{"compound": "Sc2TaNbO8", "space_group": "I-4", "method": "PBEsol", "mean electronic relative permittivity": 5.617, "long-wavelength refractive index (mean over directions)": 2.370, "birefringence (extraordinary less ordinary index)": -0.120}
{"compound": "CsAgPbF6", "space_group": "P312", "method": "LDA", "remark": "doubtful", "mean electronic relative permittivity": 2.336, "long-wavelength refractive index (mean over directions)": 1.528}
{"compound": "MgP2", "space_group": "Pna21", "method": "PBEsol", "mean electronic relative permittivity": 7.844, "long-wavelength refractive index (mean over directions)": 2.801}
{"compound": "Al2AsSb", "space_group": "I-42d", "method": "GAM", "remark": "doubtful", "mean electronic relative permittivity": 11.06, "long-wavelength refractive index (mean over directions)": 3.326}